compound & symmetry & system & theory & remark & result \\
\hline
Cr3Si-type PtV$_{3}$ & - & ε_[110] = +1.5%, uniaxial & PBEsol & - & lowest optical phonon frequency at Γ (imaginary shown as negative) 87.31 cm-1 \\
CdSr$_{2}$I$_{6}$ & P$\bar{3}$1m, No. 162 & at 3 GPa & HSE06+D3 & - & volume 37 Å3/atom \\
MgHfO3 & R-3 & - & SevenNet-0 (machine-learned potential) & without LO-TO splitting & highest phonon wavenumber at q = 0 (without LO–TO splitting) 626 cm-1 \\
ordered ZnSe$_{0.5}$Te$_{0.5}$ & P3m1, No. 156 & at 0.5 GPa & r2SCAN & - & volume 25 Å3/atom \\
CsRbGeCl4 & I4mm & - & PBEsol & - & average electron effective mass 0.23 m₀ \\
AgBSSe & I212121 & - & PBEsol & - & bulk modulus B 94 GPa \\
ordered Zr$_{0.25}$Ti$_{0.75}$Cu & P4mm, No. 99 & - & PBEsol & doubtful & EPC constant λ 0.309 \\
LiClF$_{2}$ & P6$_{3}$/mmc, No. 194 & - & PBEsol & - & ε(0) 16 \\
Mg3CdO4 & Cmmm & - & AM05 & - & lowest optical phonon frequency at Γ (imaginary shown as negative) 154.9 cm-1 \\
Sn$_{2}$ZrS$_{4}$Se$_{2}$ & P3m1, No. 156 & at 4 GPa & B1WC & - & calculated energy gap 1.2 eV \\
CaSrOTe & P6$_{3}$mc, No. 186 & - & HISS & - & calculated minimum direct band gap 2.554 eV; hole effective mass (harmonic mean over directions) 0.656 m₀; G$_{Hill}$ 19.29 GPa; polycrystalline Young's modulus (Hill) 50.40 GPa; elastic tensor component C$_{11}$ 60.65 GPa; elastic tensor component C$_{12}$ 31.92 GPa \\
V$_{2}$CSi & Pmn2$_{1}$, No. 31 & - & r2SCAN+SOC & - & D(E) averaged from about 0.2 eV below to about 0.2 eV above E$_{F}$ 0.476 states/eV per atom \\
NiCuV$_{6}$ & Pm$\bar{3}$, No. 200 & - & PBEsol & - & formation enthalpy -0.1 eV per atom \\
AuZr$_{7}$ & P4/mmm, No. 123 & - & PET-OMAD-S (machine-learned potential) & doubtful: it relaxed to a cell whose proportions differ from the given one's by over 8% & elastic tensor component C$_{44}$ 39.89 GPa; ν$_{H}$ 0.383; speed of sound (longitudinal, polycrystalline) 3.930 km s⁻¹; transverse acoustic velocity v$_{T}$ in polycrystalline form 1.709 km s⁻¹; Debye characteristic temperature from elastic data 208.0 K \\
ordered Ca$_{0.25}$Sr$_{0.75}$S & P4/mmm, No. 123 & biaxial ε$_{∥}$ = +3%, (100) plane & r2SCAN+D3(BJ)-ATM & - & E(ε) − E(0) 16.02 meV per atom; avg. in-plane stress (+ = tension) 3.139 GPa \\
ScGa$_{3}$O$_{6}$ & R$\bar{3}$, No. 148 & - & PBEsol & - & elastic tensor component C$_{13}$ 149.0 GPa; elastic tensor component C$_{33}$ 218.7 GPa; elastic tensor component C$_{44}$ 82.22 GPa; ν$_{H}$ 0.369; speed of sound (longitudinal, polycrystalline) 6.811 km s⁻¹; transverse acoustic velocity v$_{T}$ in polycrystalline form 3.102 km s⁻¹ \\